First-principles data

With HSE06 hybrid DFT, we obtain for the copper indium gallium sulfide Cu<sub>2</sub>InGaS<sub>4</sub> [I-4] a calculated electronic band gap of 1.72 eV.

With r2SCAN+rVV10, we obtain for the zinc aluminum sulfide Zn<sub>2</sub>Al<sub>2</sub>S<sub>5</sub> [P2<sub>1</sub>] a calculated electronic band gap of 3.70 eV.

With HSE06 hybrid DFT, we obtain for the magnesium manganese oxide Mg<sub>6</sub>MnO<sub>8</sub> [Fm-3m] a calculated electronic band gap of 4.57 eV.

Calculations on the titanium oxide Ti<sub>8</sub>O<sub>13</sub> [R-3] with HSE06 hybrid DFT yield a calculated electronic band gap of 0.54 eV.

Calculations on Ga<sub>2</sub>SnGeS<sub>6</sub> [Fdd2] with DD-RSH-CAM with spin-orbit coupling yield a calculated electronic band gap of 2.63 eV.

With HSE06 hybrid DFT, we obtain for the barium zirconium telluride BaZrTe<sub>3</sub> [Pnma] a calculated electronic band gap of 0.31 eV.

Calculations on Cu2MgSnTe4 [I-4] with HSE06 hybrid DFT yield a calculated electronic band gap of 0.71 eV.

Calculations on the bismuth oxide Bi<sub>2</sub>O<sub>3</sub> [P-3m1] with r2SCAN meta-GGA yield a calculated electronic band gap of 1.48 eV. In the lab, Bi2O3 (α, monoclinic, P21/c) shows a band gap of 2.85 eV.

With HSE06 hybrid DFT, we obtain for Th3As2N2 [C2/m] a calculated electronic band gap of 0.95 eV.

With HSE06 hybrid DFT, we obtain for cassiterite (SnO<sub>2</sub>) a calculated electronic band gap of 2.84 eV. As measured, it has a band gap of 3.62 eV (300 K).

With HSE06 hybrid DFT, we obtain for the silver mercury fluoride AgHgF<sub>3</sub> [R3c] a calculated electronic band gap of 1.65 eV.

Calculations on intermetallic MnIr<sub>7</sub> [Fm-3m] with r2SCAN meta-GGA yield a calculated electronic band gap of 0.00 eV.